compound  symmetry  method  average volume per atom [Å3/atom]
Mn3Co3Pt2  P-4m2  PET-OMat-S (machine-learned potential)  12.7
GaAl2NP2  P3m1, No. 156  vdW-DF-C09  17.3
L10 MnGa  P4/mmm  CHGNet 0.3.0 (machine-learned potential)  13.7
ordered W0.5Mo0.5S2  P-6m2, No. 187  PET-OMat-S+D3(BJ) (machine-learned potential)  17.6